First-principles data

VNb2HfC4(11-20) surface in R3m, #160 (7.9 Å film) was studied in DFT-PBE, where its average nearest-neighbor distance ⟨dNN⟩ equals 2.099 angstrom, its height difference between the highest and lowest nuclei in the film equals 6.383 angstrom and its smallest interatomic separation equals 1.932 angstrom.
A boron dopant on a carbon site (BC) (site 2 of 4) in NbSi3C4 in P3m1, #156 (1 in 16) was studied in DFT-PBE, where its cell parameter a equals 3.162 angstrom, its length of lattice vector c equals 10.66 angstrom, its average of the 3 shortest interatomic distances from the doping site equals 1.993 angstrom and its ΔV_atom/V_atom equals 0.930 %.